Calculated properties

Calculations on a threefold-coordinated Ge defect (bonded to three Ge) to which F is added, near the interface of Al2O3 on (001)-oriented Ge (0.3 Å deep in Ge, interface 1, top Al2O3/Ge(001) interface) with r2SCAN meta-GGA (remark: one site in one model; includes a wider rearrangement of the stack; the site was built around H, so may be tight; a lower structure may be missing; the passivant also bonds to other atoms; not checked against measurements) yield a fluorine binding energy at εF = ε_VBM(Ge), taking interstitial F at a depth of 7.1 Å in Ge as the reference (positive when binding is favourable) of 1.35 eV, a binding energy Eb vs. F_i located 7.1 Å into the Ge (EF at mid-gap of Ge, positive = bound) of 1.35 eV and a binding energy Eb vs. F_i located 7.1 Å into the Ge (EF at the Ge CBM, positive = bound) of 1.35 eV. Calculations on a Ge dangling bond (backed by three Ge) with added F near the interface of HfO2 on Ge(001) (0.6 Å into the Ge from interface 2, the lower (001) face of Ge against HfO2) with HSE06 hybrid DFT (remark: one site in one model; the site was built around H, so may be tight; a lower structure may be missing; the passivant also bonds to other atoms; not checked against measurements) yield a fluorine binding energy at εF = ε_VBM(Ge), taking interstitial F at a depth of 7.1 Å in Ge as the reference (positive when binding is favourable) of 2.43 eV, a binding energy Eb vs. F_i located 7.1 Å into the Ge (EF at mid-gap of Ge, positive = bound) of 1.89 eV and a binding energy Eb vs. F_i located 7.1 Å into the Ge (EF at the Ge CBM, positive = bound) of 1.22 eV.